{"compound": "Cu3O2(O2)", "space_group": "P21/c", "system": "(21-1) surface", "method": "r²SCAN+U+rVV10", "surface energy σ [J/m2]": 0.97}
{"compound": "CaSn3F12", "space_group": "P-1", "system": "gap: G0W0", "method": "G0W0@r²SCAN", "calculated E_g^dir (G0W0, no excitonic effects) [eV]": 7.17}
{"compound": "InGa2AlO6", "space_group": "Pna21", "system": "(010) surface", "method": "r²SCAN+rVV10", "ionization energy (IE) calculated with a semilocal XC functional [eV]": 8.36, "semi-local DFT electron affinity (EA) [eV]": 5.25}
{"compound": "Cs2TeSe3", "space_group": "P-3", "method": "r²SCAN+rVV10", "formation energy [eV/atom]": -0.82}